compound; case; functional; remark; Ti 2p3/2 core-level binding energy relative to E_F (calibrated against one experimental peak) [eV]
clean (001) face of TiSi2 in the C54 structure; "surface Ti atom (bonded to 8 Si, and to Cl of the adsorbate; 0.1 Å above the adsorbate-free surface's top heavy atom) beside reacted MoO2Cl2 (split into ClMoO2 (on Si and Ti) and Cl (on Ti)), coverage 0.64 per nm²"; RPBE ΔSCF on r2SCAN+rVV10 geometries; "its lab check passed, but had no case like this; the thin slab distorts; the surface is metastable, as it has a lower form; its calibration, in a metal, may not carry over; other products may be lower"; 454.26
bare TiN(100) surface; "surface Ti atom (bonded to 5 N, and to As of the adsorbate; 0.1 Å below the adsorbate-free surface's top heavy atom) beside intact adsorbed AsH3, coverage 0.86 per nm²"; PBEsol ΔSCF on r2SCAN+rVV10 geometries; "its lab check passed, but had no case like this; its calibration, in a metal, may not carry over"; 454.77